We ran r2SCAN on Zr substituting for Sc in ScNi2 [Fd-3m] (1 in 8) and found that its length of lattice vector a is 6.860 Å, its ⟨d_NN⟩ (dopant site, 16-fold coordination) is 2.876 Å and its volumetric strain based on volume per atom is 0.258 %. We ran PBEsol on Mn2Fe2PdNi3 [P4/mmm] and found that its length of lattice vector a is 2.635 Å, its unit-cell parameter c is 13.67 Å, its density ρ is 8.816 g/cm^3, its average nearest-neighbor distance ⟨d_NN⟩ is 2.504 Å and its minimum nearest-neighbour distance is 2.478 Å.